With r2SCAN meta-GGA, we obtain for Hf3Ni4Sb4 [I-42m] (remark: signs depend on the cell's orientation) a piezoelectric stress coefficient (e14) of 0.02 C/m² and a piezoelectric stress coefficient (e36) of 0.06 C/m². Calculations on C12H6N2O4Pb [Pmn2_1] with r2SCAN+rVV10 and r2SCAN (remark: signs depend on the cell's orientation) yield a piezoelectric stress coefficient (e15) of 0.00 C/m², a piezoelectric stress coefficient (e24) of -0.03 C/m², a piezoelectric stress coefficient (e31) of 0.31 C/m², a piezoelectric stress coefficient (e32) of -0.14 C/m² and a piezoelectric stress coefficient (e33) of -0.13 C/m². Calculations on K3B3O4(OH)4·2H2O [Cmc21] with r2SCAN meta-GGA (remark: signs depend on the cell's orientation) yield a piezoelectric stress coefficient (e15) of -0.18 C/m², a piezoelectric stress coefficient (e24) of -0.13 C/m², a piezoelectric stress coefficient (e31) of -0.13 C/m², a piezoelectric stress coefficient (e32) of -0.10 C/m² and a piezoelectric stress coefficient (e33) of 0.23 C/m². Calculations on ordered Mg0.5Zn0.5Se [Cm] with r2SCAN+rVV10 and r2SCAN (remark: signs depend on the cell's orientation) yield a piezoelectric stress coefficient (e31) of 0.05 C/m², a piezoelectric stress coefficient (e32) of -0.12 C/m², a piezoelectric stress coefficient (e33) of 0.07 C/m² and a piezoelectric stress coefficient (e35) of -0.10 C/m². With r2SCAN and HSE06, we obtain for Sr4BiO7 [P2_1] (remark: signs depend on the cell's orientation) a piezoelectric stress coefficient (e34) of -0.04 C/m² and a piezoelectric stress coefficient (e36) of -0.08 C/m². Calculations on selenium monosulfide (SeS) [C2] with r2SCAN+rVV10 and r2SCAN (remark: signs depend on the cell's orientation) yield a piezoelectric stress coefficient (e14) of -0.17 C/m², a piezoelectric stress coefficient (e16) of -0.01 C/m², a piezoelectric stress coefficient (e21) of 0.04 C/m², a piezoelectric stress coefficient (e22) of -0.11 C/m², a piezoelectric stress coefficient (e23) of -0.10 C/m² and a piezoelectric stress coefficient (e25) of -0.13 C/m². Calculations on InSnVF6 [P1] with r2SCAN+U+rVV10 and HSE06 (remark: signs depend on the cell's orientation) yield a piezoelectric stress coefficient (e11) of 0.43 C/m², a piezoelectric stress coefficient (e12) of 0.38 C/m², a piezoelectric stress coefficient (e13) of 0.32 C/m², a piezoelectric stress coefficient (e14) of -0.05 C/m², a piezoelectric stress coefficient (e15) of -0.02 C/m² and a piezoelectric stress coefficient (e16) of -0.02 C/m². Calculations on ordered Sr0.5Ca0.5Se0.5S0.5 [R3m] with r2SCAN+rVV10 and r2SCAN (remark: signs depend on the cell's orientation) yield a piezoelectric stress coefficient (e15) of 0.04 C/m², a piezoelectric stress coefficient (e22) of -0.04 C/m², a piezoelectric stress coefficient (e31) of 0.03 C/m² and a piezoelectric stress coefficient (e33) of 0.00 C/m².